DFT results

Hf0.5Zr0.5O2/SiO2 on Si(001), O atom (bonded to 2 Si at 1.61 to 1.64 Å with an angle of 147°; 2.6 Å into the amorphous SiO2 from the Si/SiO2 interface at the channel's lower face) in a stack
functional: r²SCAN ΔSCF on HSE06 geometries
remark: atoms' shifts narrowly missed their lab check; one small model of the interface
ΔEB(O 1s) relative to the average inside the amorphous SiO2 on the upper channel face: -0.02 eV